First-principles data

We ran r²SCAN on scandium orthotantalate (Cmmm, No. 65) and found that its bulk modulus B is 208 GPa. When Ta₂V₄O₉ (P1̄, No. 2) is calculated with r²SCAN+U, the bulk modulus B is 147 GPa. We ran r²SCAN on Mg3In2B2 (R-3m) and found that its bulk modulus B is 73 GPa. We ran r²SCAN on cadmium diarsenide (C222₁, No. 20) and found that its bulk modulus B is 43 GPa. When CdIn₂GeN₄ (I4̄2m, No. 121) is calculated with r²SCAN, the bulk modulus B is 150 GPa. We ran r²SCAN+rVV10 on Sr₃NdGe₄O₁₂ (Im3̄m, No. 229) and found that its bulk modulus B is 193 GPa. When LiPdBi (P63/mmc) is calculated with r²SCAN, the bulk modulus B is 73 GPa. When Hf5Si3B (P63/mcm) is calculated with r²SCAN, the bulk modulus B is 156 GPa. When CsKLiBiO₃ (P2₁/m, No. 11) is calculated with r²SCAN, the bulk modulus B is 27 GPa. We ran r²SCAN on Ca₃BC₁₇ (Amm2, No. 38) and found that its bulk modulus B is 163 GPa. When Mg₄Pt₃H₅ (I4mm, No. 107) is calculated with r²SCAN, the bulk modulus B is 95 GPa. When RbNaNb₂Se₄ (P3̄m1, No. 164) is calculated with r²SCAN+rVV10, the bulk modulus B is 68 GPa. We ran r²SCAN+U on Ni7O8 (Cmmm) and found that its bulk modulus B is 184 GPa. We ran r²SCAN+rVV10 on ThZrSe₆ (Pm, No. 6) and found that its bulk modulus B is 34 GPa. We ran r²SCAN on CuZnSe₂ (I4̄2d, No. 122) and found that its bulk modulus B is 69 GPa. When NbMoO₄ (P2₁2₁2, No. 18) is calculated with r²SCAN+U, the bulk modulus B is 190 GPa. We ran GGA-PBEsol on Pt₅Si₃ (Amm2, No. 38) and found that its bulk modulus B is 203 GPa. When Au₂Be₃ (Cmcm, No. 63) is calculated with r²SCAN, the bulk modulus B is 149 GPa. We ran r²SCAN+D4 on La2Sc2TeSe5 (Amm2) and found that its bulk modulus B is 66 GPa. We ran GGA-PBEsol on CaZn (Pm3̄m, No. 221) and found that its bulk modulus B is 37 GPa. We ran r²SCAN on KSrBiTeO₆ (P2₁, No. 4) and found that its bulk modulus B is 108 GPa. We ran r²SCAN on MgNb6O16 (P1) and found that its bulk modulus B is 151 GPa. We ran r²SCAN+U on K₂FeV₂O₇ (P4̄2₁m, No. 113) and found that its bulk modulus B is 39 GPa. When molybdic anhydride (P6₃/m, No. 176) is calculated with r²SCAN+U, the bulk modulus B is 42 GPa. We ran r²SCAN on Ca₂Ru₂O₇ (Ima2, No. 46) and found that its bulk modulus B is 158 GPa. We ran r²SCAN+U on RbCrTiV2O8 (Cm) and found that its bulk modulus B is 154 GPa. We ran r²SCAN on Ti4VSiB2 (I4/mcm) and found that its bulk modulus B is 169 GPa. We ran r²SCAN on CaY₄PtAu₉ (I4mm, No. 107) and found that its bulk modulus B is 100 GPa. We ran r²SCAN on Cu3InS4 (I-42m) and found that its bulk modulus B is 82 GPa. We ran r²SCAN+rVV10 on Bi₂SnS₄ (R3̄m, No. 166) and found that its bulk modulus B is 40 GPa. We ran r²SCAN+U on NiPtRhIrO6 (R3) and found that its bulk modulus B is 236 GPa. When FeCo3 (Fm-3m) is calculated with r²SCAN, the bulk modulus B is 204 GPa.